Mn1 S2 (space group No. 166), sheet, 1-layer | rev-vdW-DF2 | density of states within about 0.2 eV of the Fermi level 0.403 states/eV per atom | spin polarisation near the Fermi level -29.77 % | largest spin moment on one atom 2.708 μB
BaCu2Si (space group P63/mmc) | HSE12s | density of states within about 0.2 eV of the Fermi level 0.321 states/eV per atom
(010) Ce1 Ru1 Sn1 surface (space group No. 12), slab thickness = 7.1 Å | r²SCAN | density of states within about 0.2 eV of the Fermi level 1.216 states/eV per atom
(10-10) Ge1 Ni2 Zn2 surface (space group No. 164), slab thickness = 13.6 Å | HSE06 | density of states within about 0.2 eV of the Fermi level 0.324 states/eV per atom
Ag1 Mo1 Zr6 (space group No. 12) | r²SCAN | density of states within about 0.2 eV of the Fermi level 0.997 states/eV per atom
(100) Ag4 In2 Zn1 surface (space group No. 12), slab thickness = 17.4 Å | r2SCAN+D3(BJ)-ATM | density of states within about 0.2 eV of the Fermi level 0.300 states/eV per atom
Ba1 Ga3 (space group No. 194) | WC | density of states within about 0.2 eV of the Fermi level 0.593 states/eV per atom
(001) Ru1 V11 surface (space group No. 71), slab thickness = 6.2 Å | r2SCAN+SOC | density of states within about 0.2 eV of the Fermi level 1.378 states/eV per atom